First-principles data

| Formula | Space group | Case | Theory | Result | experiment |
|---|---|---|---|---|---|
| ZrAsTe | Immm | - | r2SCAN+rVV10 | density 6.85 g/cm³; cohesive energy 4.89 eV/atom; states at Fermi level 0.113 per eV per atom | - |
| Bi2CsF7 | Immm, no. 71 | - | DFT (r2SCAN) | density 5.80 g/cm³; energy above competing phases 21 meV/atom; cohesive energy 3.84 eV/atom | - |
| Ni3MgTb3Li | Cm, no. 8 | - | DFT (r2SCAN) | density 6.90 g/cm³; states at Fermi level 0.713 per eV per atom | - |
| Ba3CaTb8Pd4O20 | I4 | - | hybrid DFT (HSE06) | density 8.24 g/cm³ | - |
| Na2SiTeO6 | P-1 | - | DFT (PBE) | density 4.13 g/cm³; energy above competing phases 60 meV/atom; cohesive energy 4.54 eV/atom | - |
| Ta2SrTl2O7 | I4/mmm, no. 139 | - | DFT (r2SCAN) | density 8.85 g/cm³; energy above competing phases -9 meV/atom; cohesive energy 6.14 eV/atom | - |
| ZrGa2 | I4/mmm | - | DFT (r2SCAN) | density 7.11 g/cm³; cohesive energy 4.35 eV/atom; states at Fermi level 0.30 per eV per atom | - |
| TlGaF6 | R-3 | - | r2SCAN+rVV10 | density 6.29 g/cm³; energy above competing phases 26 meV/atom; cohesive energy 3.82 eV/atom | - |
| sodium gallate (NaGaO2) | R-3m, no. 166 | - | DFT (PBEsol) | density 5.03 g/cm³ | NaGaO2 (β-NaFeO2 type, Pna21): density = 3.91 g/cm³ |
| TlICl | I4/mmm, no. 139 | - | r2SCAN+rVV10 | density 5.69 g/cm³; cohesive energy 2.50 eV/atom | - |
| CuCsO | Cmcm, no. 63 | - | r2SCAN+rVV10 | density 4.67 g/cm³; energy above competing phases -50 meV/atom; cohesive energy 3.68 eV/atom | - |
| ZrTeI | Pmn21 | - | r2SCAN+rVV10 | density 5.98 g/cm³; energy above competing phases 73 meV/atom; cohesive energy 4.33 eV/atom; states at Fermi level 0.27 per eV per atom | - |
| CuNiThGe2 | I-4m2, no. 119 | - | DFT (r2SCAN) | density 9.70 g/cm³; energy above competing phases 6 meV/atom; cohesive energy 5.08 eV/atom; states at Fermi level 0.34 per eV per atom | - |
| Ni2NdAs2 | Pnma, no. 62 | no spin | DFT (r2SCAN) | density 7.87 g/cm³; states at Fermi level 0.427 per eV per atom | - |
| Mg3Pd2Au | Cmmm | - | DFT (r2SCAN) | density 8.19 g/cm³; energy above competing phases 5 meV/atom; cohesive energy 3.47 eV/atom; states at Fermi level 0.34 per eV per atom | - |
| Ba3Gd2Lu2O9 | R3 | - | DFT (r2SCAN) | density 7.51 g/cm³; energy above competing phases 0 meV/atom; cohesive energy 6.46 eV/atom | - |
| Ho2NiAuSb2 | P-4m2 | - | DFT (PBEsol) | density 10.27 g/cm³; states at Fermi level 0.48 per eV per atom | - |
| GeS | Pca21 | - | vdW-DF3-opt2 | density 4.17 g/cm³; energy above competing phases 33 meV/atom | GeS (amorphous): density = 3.31 g/cm³ (red-brown form, specific gravity) |
| Mn2TeI2 | P-3m1, no. 164 | - | r2SCAN+rVV10 | density 5.49 g/cm³; cohesive energy 3.16 eV/atom | - |
| lithium scandate (LiScO2) | I4_1/amd, no. 141 | - | DFT (r2SCAN) | density 3.44 g/cm³; cohesive energy 6.07 eV/atom | - |
| Ru2La3Ca | P6/mmm, no. 191 | - | DFT (r2SCAN) | density 6.14 g/cm³; energy above competing phases 130 meV/atom; cohesive energy 4.54 eV/atom; states at Fermi level 0.69 per eV per atom | - |
| PtSrBaNa | P3m1, no. 156 | - | r2SCAN+rVV10 | density 4.37 g/cm³; energy above competing phases 43 meV/atom; cohesive energy 3.31 eV/atom; states at Fermi level 0.61 per eV per atom | - |
| Lu2AsI2 | R-3m, no. 166 | - | optB86b-vdW | density 7.63 g/cm³; energy above competing phases -77 meV/atom; states at Fermi level 0.27 per eV per atom | - |
| RbCoO2 | I-42d | - | DFT (r2SCAN) | density 4.61 g/cm³; energy above competing phases 12 meV/atom; cohesive energy 4.22 eV/atom | RbCoO2 (orthorhombic, Pbca): density = 4.46 g/cm³ (powder, directly measured, not X-ray density) |